{"formula": "α-cristobalite SiO2(101) with 4.9 single silanols per nm²", "case": "band of the umbrella of CH3 bonded to Al (3 modes per cell) at the reacting site after the step O-SiMe3* + [AlMe2(OiPr)]2 → O-Al2Me3(OiPr)2* + SiMe4 (earlier: SiMe3(NMe2) binds at O-H and loses NMe2 as HNMe2), 1.6 nm² cell", "xc": "r2SCAN+rVV10", "remark": "such values missed their lab check in r2SCAN+rVV10; the product may have lower forms", "harmonic wavenumber of the lowest mode in the band [cm⁻¹]": 1187, "harmonic wavenumber of the highest mode in the band [cm⁻¹]": 1219, "ν̃_harm (E ⊥ surface) [cm⁻¹]": 1208, "ν̃_harm for in-plane polarised light [cm⁻¹]": 1199}